Simulation summary

crystal	system	functional	remark	¹¹⁵In NQCC (C_Q) [MHz]
InGaZnO<sub>4</sub> (amorphous, quench rate = 3 K/ps)	In atom (bonded to 6 O; 3.43 Å from the defect) at an O vacancy holding two H (charge 0; as two H on metals; the missing O was bonded to 3 Ga; nearest metals Ga at 1.6 Å, Ga at 2.1 Å, Ga at 2.8 Å, Ga at 2.9 Å and Zn at 3.3 Å)	LAK on r²SCAN geometries	such values missed their lab check, which had only other elements; a learned potential made the glass; includes a lasting rearrangement of the glass	-154